According to transition-state theory on HSE06-D3(BJ)//r2SCAN+rVV10, the reaction SiH2Cl2(g) → SiH2Cl* + Cl* (dissociative adsorption) at two neighbouring rebonded atoms at a step's foot (bare Ge and bare Ge) on otherwise hydrogen-terminated Si(001) 2x1 surface with rebonded SB-type steps (4.73 nm² surface cell) (remark: r2SCAN+rVV10 missed its lab check on barriers) has a log10[k(800 °C)/s⁻¹], starting from the adsorbed state of 11.1 and a log10[k(1000 °C)/s⁻¹], starting from the adsorbed state of 11.2.